Calculations on Pt2Rh2Y5 [Cmce] with DFT (r2SCAN) yield an interband imaginary permittivity ε″ at 3 eV of 15 and an interband imaginary permittivity ε″ at 5 eV of 5.8.

With r2SCAN + spin-orbit coupling, we obtain for orthorhombic Bi4CaO15Ti4 a valence-band spin splitting Δ_v of 10 meV, a conduction-band spin splitting of 47 meV and a conduction-band spin-splitting coefficient α of 0.51 eV Å.

Calculations on Ba2CuGa4Ge3 [P-4m2] with DFT (r2SCAN) yield an interband imaginary permittivity ε″ at 3 eV of 17 and an interband imaginary permittivity ε″ at 5 eV of 6.8.

With DFT (r2SCAN), we obtain for CdHgSr [P-6m2] an absorption cross section per particle volume (C_abs/V) for a small sphere immersed in water, 400 to 700 nm of 36 μm²/μm³ and an absorption cross section per particle volume (C_abs/V) for a small sphere immersed in water, 700 to 1350 nm of 6.7 μm²/μm³.